1. In2GaN3 (space group P3m1, #156), -3% (0001) biaxial strain: PET-OMat-S (machine-learned potential) average volume per atom 14.0 Å³ per atom
2. Hf3SnS8 (space group P-4m2, #115): PBE ΔHf -1.01 eV/atom
3. InScN2 (space group P3m1), +2% biaxial strain in the (0001) plane, other dimensions held: PBEsol (remark: doubtful) mh* (harmonic average over directions) 1.408 mₑ
4. Nb2CoCu (space group P4/mmm, #123): AM05 total magnetic moment per atom 0.39 Bohr magnetons per atom
5. Ca2Mn2N (space group P4/mmm), +1% biaxial strain in the (001) plane, other dimensions held: PBE theoretical Eg 0.00 eV
6. cubic perovskite barium zirconate, biaxially strained by +1.5% in the (001) plane, cell otherwise fixed: LDA average nearest-neighbor distance 2.270 angstrom, shortest Zr nearest-neighbour distance 2.080 angstrom, longest Zr–X distance (X = first-shell neighbor) 2.112 angstrom
7. In2AlP3 (space group P3m1, #156), lattice parameters set to In2AlAs3 values: PET-OMAD-S+D3(BJ) (machine-learned potential) elastic constant C44 29.49 GPa, ν (Hill average) 0.212, longitudinal wave velocity of the polycrystalline aggregate 4.882 km/s, speed of sound (shear waves, polycrystal) 2.950 km/s, θD from the mean sound velocity 329.5 K
8. W2TeO9 (space group Cmmm, #65), strained +1.5% in shear between [100] and [001]: SCAN mh* (harmonic average over directions) 1.753 mₑ